| compound | space group | theory | volume [Å³ per atom] |
|---|---|---|---|
| TaCu5 | Cmmm | r2SCAN+rVV10 | 12.6 |